Calculated properties

low-density amorphous InGaZnO$_4$ (4.75 g/cm³), O atom (bonded to 2 In and 1 Ga; 3.19 Å from the defect) at interstitial H (charge +1; as a hydroxyl; nearest metals Ga at 2.5 Å, In at 2.8 Å, In at 2.9 Å, In at 3.0 Å and In at 3.0 Å); r2SCAN (remark: not checked against measurements; a learned potential made the glass; includes a lasting rearrangement of the glass; without the cell's charged background, about 0.2 eV higher per unit of positive charge; with the core hole its sign may differ); initial-state O 1s binding-energy shift (relative to its element's mean in the defect-free film): -0.40 eV; initial-state O 1s binding-energy shift (relative to the same atom without the defect): -0.05 eV